| formula | symmetry | method | mean AM spin splitting at the HSE06 level [eV] |
|---|---|---|---|
| Li2YMn2Zr2N6H | #8 | HSE06 | 0.072 |